r²SCANh gives CdSb2 (space group I4122) a calculated direct band gap of 0.91 eV, a crystallographic density Dx of 6.17 g/cc and an energy relative to competing phases of 14 meV/atom.
HSE06 predicts that La8LuAgSi6O26 (space group P3) has a calculated direct band gap of 5.68 eV.
HSE06 predicts that Ba3GeO4 (space group Pmn21) has a calculated direct band gap of 3.79 eV and a calculated E_gap with SO coupling of 3.54 eV.
HSE06 predicts that Cs2TlCuTiTe4 (space group P212121) has a calculated direct band gap of 2.24 eV and a calculated E_gap with SO coupling of 2.00 eV.